Simulation summary

Q: What does RPBE ΔSCF on r2SCAN+rVV10 geometries give for a Si atom (bonded to 2 H and N, and to 2 Mo of the surface; one of 2 alike) of intact adsorbed trisilylamine on bare Mo(110) (coverage 0.89 per nm²) (remark: not checked against measurements; partly dissociated, with a bond stretched by over 18%; at best metastable, as a reacted form is lower)?
A: The ΔBE(Si 2p3/2) vs. Si bonded to 3 H and N in SiH$_3$(NSi$_2$H$_6$)(g) (adsorbate-free surface work function added) is -2.11 eV.

Q: What does harmonic transition-state theory on RPBE//rev-vdW-DF2 give for the reaction MoOCl$_4$* + Si* → MoOCl$_3$* + SiCl* on Si-terminated Mo$_3$Si(110)?
A: The log10 of the forward rate constant in s⁻¹ at 200 °C, per site at unit coverages is 7.6, the log10 of the forward rate constant in s⁻¹ at 300 °C, per site at unit coverages is 8.5, the log10 of the forward rate constant in s⁻¹ at 400 °C, per site at unit coverages is 9.2 and the log10 of the reverse rate coefficient in s⁻¹ per surface site at 300 °C, for unit coverages of the reacting species is 5.7.

Q: What does PBEsol (partly with r2SCAN force constants) + T-matrix and Boltzmann transport give for Sn-site Er in rutile O₂Sn (defects of charge -1, no scattering by free electrons or holes, mean over crystal directions) (remark: the same calculation in r2SCAN missed its lab check on dopants that give free carriers; the defect's scattering is probably a little low)?
A: The k$_L$ (300 K, defect conc. 1e17 cm⁻³) is 38.4 W/m-K, the κ$_L$ at 300 K with 1 × 10¹⁸ defects/cm³ is 38.2 W/m-K, the lattice thermal conductivity (LTC) with 1 × 10^19 defects/cm^3 at T = 300 K is 37.0 W/m-K, the κ$_L$ at 300 K with 1 × 10²⁰ defects/cm³ is 29.8 W/m-K and the 300 K lattice thermal conductivity at a defect density of 1E21 cm-3 is 15.4 W/m-K.

Q: What does HISS + transition-state theory with a kT/h prefactor give for an N dangling bond bonded to three Ga in the Al$_2$O$_3$/GaN(0001) interfacial region (1.1 Å into the GaN from interface 2, the N face, (000-1), of GaN against Al2O3, total charge 0, reaction: N-H → bare N + H on a nearby anion) (remark: one path at one site in one model; not checked against measurements)?
A: The log₁₀ of the forward reaction rate (s⁻¹) including zero-point energy at 125 °C is -15.4 and the log₁₀ of the forward reaction rate (s⁻¹) including zero-point energy at 400 °C is -3.6.

Q: What does r²SCAN give for an O atom (neighbours In at 2.11 Å (which has 6 O), In at 2.23 Å (5 O), In at 2.26 Å (6 O), In at 2.48 Å (6 O); 2.39 Å from the defect) at interstitial H (charge 0; as H on metal; nearest metals In at 2.2 Å, In at 2.6 Å, Ga at 2.6 Å, In at 2.7 Å and In at 3.0 Å) in amorphous InGaZnO_x (In/Ga/Zn molar ratio 4/1/1) (remark: a learned potential made the glass; the structure isn't a minimum in HSE06; this form is never the stable one in HSE06)?
A: The s contribution to the local spin moment in the PAW sphere is 0.003 electrons and the l = 1 projected spin population in the atom's PAW augmentation sphere is 0.130 electrons.

Task: estimate the r²SCAN result for chlorine interstitial migration in zinc-blende gallium phosphide (space group F-43m, No. 216) (path: the lowest for long-range travel, charge +1) (remark: a rival form or path lies close; not checked against measurements).
Answer: lowest principal component of the activation elastic dipole tensor, transition state minus the orientation average of the ground state (positive if the crystal expands) -4.5 eV, intermediate principal value of the saddle-point elastic dipole tensor relative to the orientation-averaged ground state (positive = expansive) 4.5 eV and maximum eigenvalue of the elastic dipole difference P$_{saddle}$ − ⟨P$_{gs}$⟩, with ⟨ ⟩ the average over orientations (positive = expansive) 5.1 eV

Q: What does r²SCAN give for C14 Laves phase ScRe$_2$ (r2SCAN-relaxed structure)?
A: The ballistic conductance per unit area across the (0001) plane is 0.660 ×10¹⁵ S/m², the ballistic conductance per unit area across the (10-10) plane is 0.525 ×10¹⁵ S/m², the ballistic conductance per unit area across the (11-20) plane is 0.536 ×10¹⁵ S/m² and the ballistic conductance per unit area across the (10-11) plane is 0.595 ×10¹⁵ S/m².

Task: estimate the r2SCAN+rVV10//rev-vdW-DF2 result for the reaction CoCp(CO)* → Co(Cp)* + CO* on Co/Si-terminated CoSi2(110) (remark: the same calculation in rev-vdW-DF2 missed its lab check).
Answer: activation barrier relative to the adsorbed reactant 0.77 eV

Q: What does PBE0-D3(BJ)//ωB97X-D3(BJ) give for the gas-phase dissociation SiCl2(SMe) → SiCl(SMe) + Cl (remark: not checked against measurements)?
A: The BDE(0 K) is 2.97 eV.

Task: estimate the DD-RSH-CAM result for a Se$_\text{O}$ center in B1 magnesium oxide (remark: a further charge may be stable).
Answer: lowest stable defect charge state 0.00 e

Q: What does r²SCAN give for interstitial H near the interface of Al2O3 on As-terminated In0.5Ga0.5As(001) (depth 1.2 Å in In$_{0.5}$Ga$_{0.5}$As from interface 2, bottom In$_{0.5}$Ga$_{0.5}$As(001) face (As-terminated) in contact with Al$_2$O$_3$, As coordination 1 at charge +1 and 1 at charge -1) (remark: one site in one model; one charge is only metastable; the same calculation in HSE06 missed its lab check)?
A: The (+1/0) charge transition level above the VBM of In$_{0.5}$Ga$_{0.5}$As is 1.85 eV.

Q: What does DD-PBE0 give for interstitial H in a non-crystalline In-Ga-Zn mixed oxide (In:Ga:Zn = 2:1:2 by moles of metal) (remark: a learned potential made the glass; leaves out levels buried in the valence band)?
A: The standard deviation over sites of the occupied Kohn-Sham level of H, charge -1 is 0.22 eV.

Q: What does PBEsol (partly with r2SCAN force constants) + T-matrix and Boltzmann transport give for an As$_\text{Si}$ center in β-silicon carbide (1×10²⁰ cm⁻³ of defects in the +1 charge state, neglecting phonon-carrier scattering) (remark: the same calculation in r2SCAN missed its lab check on dopants that give free carriers)?
A: The mean inverse phonon lifetime at 2 THz from the defect mass difference alone is 0.24 ns⁻¹, the mean inverse phonon lifetime at 3 THz from the defect mass difference alone is 1.6 ns⁻¹, the mean inverse phonon lifetime at 4 THz from the defect mass difference alone is 8.2 ns⁻¹, the mean inverse phonon lifetime at 6 THz from the defect mass difference alone is 160 ns⁻¹, the mean inverse phonon lifetime at 8 THz from the defect mass difference alone is 93 ns⁻¹ and the mean inverse phonon lifetime at 12 THz from the defect mass difference alone is 50 ns⁻¹.

Q: What does HSE06-D3(BJ)//r2SCAN+rVV10 give for the reaction O-[C3H9Si]* + MoCl5 → O-MoCl4* + [C3H9Si]Cl at a full inhibitor layer of (dimethylamino)trimethylsilane (bound by SiMe3(NMe2) + H* → SiC3H9* + C2H7N; 2.8 per nm²), less one molecule per cell, on Cu$_2$O(100) with a bridging OH density of 5.6 nm⁻², as a model of the native oxide on Cu (1.43 nm² supercell) (remark: not checked against measurements; an unconfirmed saddle; its electronic state is in doubt)?
A: The apparent activation energy relative to the separated reactants is 0.19 eV and the E$_a$ from the adsorbed state is 2.35 eV.

Task: estimate the transition-state theory on r2SCAN+rVV10 (no better than guessing on published processes) result for the initial uptake of HfCl4 after the inhibitor trichloro(propyl)silane (100 Pa; a full layer wherever it stays) on bare W(110) vs. amorphous Si$_3$N$_4$, NH$_2$ and NH densities 4.3 and 4.3 nm⁻² (at 10 Pa precursor) (remark: this method missed its lab check on sticking probabilities; first steps on ideal surfaces, not a film's selectivity; one patch of a glass that a learned potential made; the slab has a lower form; this approach missed its lab check on selectivity; uptake on Si3N4 may be too high; uptake on W(110) is rough).
Answer: log10 of the ratio of the uptake rate on W(110) to that on Si$_3$N$_4$ at 150 °C 22.2 and log10 of the ratio of the uptake rate on W(110) to that on Si$_3$N$_4$ at 250 °C 19.0

Task: estimate the DD-RSH-CAM result for a W$_\text{i}$ center in GeSi$_3$ (space group P-4m2, No. 115) (ordered alloy) (remark: a lower state may be missing; this method missed its lab check).
Answer: most positive stable charge state 1 e and lowest stable defect charge state 0.00 e

Q: What does r2SCAN + T-matrix give for a Ta$_\text{Al}$ center in zinc-blende aluminum phosphide (space group F-43m, No. 216) (neutral charge state, spin magnetic moment 2 μ$_B$) (remark: not checked against measurements; leaves out scattering by the defect's spin or reorientation)?
A: The phonon-scattering resonance frequency f$_{res}$ is 2.1 THz.

Task: estimate the ωB97M-V without VV10//ωB97X-D3(BJ) result for gaseous Hf(OMe)4(CO) (name: carbonyltetramethoxohafnium).
Answer: μ 1.05 D

Q: What does r²SCAN give for the Σ7 (21-30)[0001] symmetric tilt grain boundary in hcp Ti (remark: r2SCAN puts another bulk phase lower; a lower structure may exist; may depend on the cell's size; the boundary is a wide layer)?
A: The radius of the largest interstitial hole, to the nearest nucleus is 2.02 angstrom.

Q: What does PBEsol give for V$_\text{Ta}$-Cu$_\text{Ta}$ in tantalum (space group Im-3m, No. 229) (in the energetically most favorable arrangement on its migration route) (remark: this method missed its lab check)?
A: The algebraically smallest eigenvalue of P$_{ij}$, the elastic dipole tensor (positive if the crystal expands) is -18.0 eV, the median of the three elastic dipole tensor eigenvalues (positive when the crystal tends to expand) is -18.0 eV and the P$_1$ (elastic dipole principal values ordered P$_1$ ≥ P$_2$ ≥ P$_3$, positive for dilatation of the crystal) is -16.9 eV.

Task: estimate the r2SCAN+rVV10 result for the reaction O-SiH(NMe2)2* + H → O-Si(NMe2)2* + H2 (hydrogen abstraction by a radical; following O-H* + SiH(NMe2)3 → O-SiH(NMe2)2* + HNMe2; the grafted Si is bonded to one O of the surface) on α-cristobalite SiO$_2$(101) with 4.9 Q3 silanols (single Si-OH) per nm² (1.63 nm² surface cell).
Answer: ΔE$_{ZPE}$ of the intrinsic activation barrier (adsorbed state → TS) -0.05 eV, ZPE correction to the transition state energy, referenced to the separated reactants -0.04 eV, zero-point energy correction to the adsorption energy before reaction 0.01 eV and zero-point vibrational contribution to the energy of reaction, from isolated reactants to isolated products 0.02 eV

Task: estimate the rev-vdW-DF2 result for atomic C on the stepped Ir(211) surface (1.4 C atoms/nm², most stable site) (remark: this method missed its lab check on pure metals).
Answer: C adatom binding energy (gas reference: CH$_4$ − 2 H$_2$, exothermic negative) 1.22 eV

Task: estimate the r2SCAN+rVV10 result for the reaction Si2H6(g) + Cl* → SiH3* + SiH3Cl(g) (exchange with a surface group; the two bonds swap partners) at a surface Si atom on Si(110)-Cl surface (1.25 nm² surface cell) (remark: includes the strain of a crowded layer).
Answer: zero-point energy correction to the adsorption energy before reaction 0.01 eV and zero-point vibrational contribution to the energy of reaction, from isolated reactants to isolated products 0.05 eV

Task: estimate the ωB97M-V//ωB97X-D3(BJ) result for the reaction PbBr$_3$(g) + e⁻ → PbBr$_2$⁺(g) + Br(g) + 2e⁻ (remark: not checked against measurements).
Answer: E$_{th}$ (thermochemical, 0 K) 10.10 eV